Calculated properties

formula; space group; case; experimental value; method; remark; result
Ir4PdAuZn6; I4/mmm, No. 139; +2% uniaxial strain along [001]; -; DFT (PBEsol); without LO-TO splitting; top optical phonon 238 cm-1
TiSiC2; P63mc, No. 186; -; -; PET-OMAD-S+D3(BJ) (machine-learned potential); -; bulk modulus 187 GPa
Ca2Al2O5 (dicalcium aluminate); Fmmm, No. 69; -; Ca2Al2O5 (phase not stated): formation enthalpy -704 kcal/mol (298 K); DFT (PBEsol); -; energy of formation -3.08 eV/atom
Ba2Lu2O5; P4/mmm, No. 123; at 4 GPa; -; r2SCAN meta-GGA; without LO-TO splitting; top optical phonon 755 cm-1